DFT results

formula & symmetry & case & method & remark & result \\
\hline
the reaction HCOOH* → HCO* + OH* on Ir(111) precovered with 3.9 CO per nm² & - & 1.03 nm² cell & harmonic transition-state theory on RPBE//rev-vdW-DF2 & the reactant is unbound in this method, so this means little & log10 of the forward rate constant in s⁻¹ (200 °C) 3.9; log10 of the forward rate constant in s⁻¹ (300 °C) 5.3; log10 of the forward rate constant in s⁻¹ (400 °C) 6.3 \\
amorphous La2O3 & - & reaction La-O + HCl → La-Cl + H-O of one molecule with one La-O bond, mean over 3 typical bonds & r²SCAN+rVV10 & this method missed its lab check on reaction energies; a learned potential made the glass; the search is unsure in glasses with a metal; at some sites the attacked bond doesn't fully break; at some sites it includes a lasting rearrangement of the glass & reaction energy (from the free gas and the empty glass, negative if favourable) -1.66 eV \\
amorphous indium gallium zinc oxide with an atomic ratio of In:Ga:Zn = 1:4:1 & - & O atom (of a hydroxyl; neighbours Ga at 1.97 Å (which has 5 O), In at 2.15 Å (6 O), Zn at 2.21 Å (5 O); H at 0.997 Å; 1.0 Å from the defect) at interstitial H (charge +1; as a hydroxyl; nearest metals Zn at 2.5 Å, Ga at 2.6 Å, In at 2.6 Å, Ga at 2.8 Å and Ga at 2.8 Å), broadening = 1 eV, energy calibrated to expt. ZnO peak & r²SCAN with half a core hole & not checked against measurements; a learned potential made the glass; includes a lasting rearrangement of the glass & peak cross-section of the O K-edge absorption (1st of 2 peaks) 0.46 Mb; peak cross-section of the O K-edge absorption (2nd of 2 peaks) 1.67 Mb \\
amorphous indium gallium zinc oxide with an atomic ratio of In:Ga:Zn = 2:1:2 & - & In atom (bonded to 6 O; 3.86 Å from the defect) at an O vacancy holding one H (charge +1; as H on metal; the missing O was bonded to 2 Ga and 1 Zn; nearest metals Ga at 1.7 Å, Zn at 2.1 Å, Ga at 2.8 Å, Zn at 2.9 Å and In at 3.4 Å) & r2SCAN & such values missed their lab check, which had only other elements; a learned potential made the glass; includes a lasting rearrangement of the glass & quadrupole coupling C_Q of ¹¹⁵In 202 MHz; field-gradient asymmetry η 0.68 \\
TaSi₂ & No. 180 & calcium at the silicon position, chemical potentials bounded by the elemental phases or spontaneous vacancy formation, competing compounds not considered & r2SCAN & not checked against measurements & solution energy (Ta-rich, Ca from bulk Ca) 2.89 eV; solution energy (Si-rich, Ca from bulk Ca) 3.58 eV \\
chlorinated α-Al2O3(0001), with 5.1 terminal Cl and 5.1 bridging OH per nm² & - & reaction O-H* + SiH3(NiPr2) → O-SiH3* + HNiPr2 (first ligand exchange), 1.37 nm² cell & ωB97M-V//r²SCAN+rVV10 & not checked against measurements & adsorption energy before reaction (negative if bound) -0.40 eV; reaction energy (from the separated reactants to the separated products) 0.37 eV; reaction energy (from the separated reactants to the separated products, at the best site found) 0.26 eV \\
diffusion of the interstitial N along the coincidence interface of tetragonal MoSi2(110) with Ti-terminated TiN(111) & - & surface cell ratio 4:9, misorientation 0.1°, ε1 = 0.9% and ε2 = 0.6% in TiN & PBEsol & the same calculation in r2SCAN missed its lab check; an idealized interface & segregation energy from the same defect in bulk MoSi2 (negative if bound) -3.49 eV \\
rutile GeO2 (P42/mnm) with Ce on 2.08% of the Ge sites (7.5×10²⁰ cm⁻³) & - & periodic array of neutral dopants, at the undoped r2SCAN lattice, site symmetry mmm, no spin-orbit coupling & LAK on r²SCAN geometries & not checked against measurements; another form is close in energy, and other methods may prefer it & number of free carriers per dopant in the host's bands 0.00 \\